Calculated properties

Formula; Case; Functional; Remark; Change in work function on coating (the step in the vacuum level, with no band bending) [eV]
pristine (001) facet of monoclinic-phase ZrO2; ordered monolayer of the thiol C18H38S (R-SH → RS* + H*, R = octadecyl, H* on a surface anion), 2.48 molecules per nm², 2 per cell; rev-vdW-DF2; "this kind of calculation missed its lab check; such changes were mostly too negative; the surface may rebuild to a lower form; includes a rearrangement of the surface"; -0.59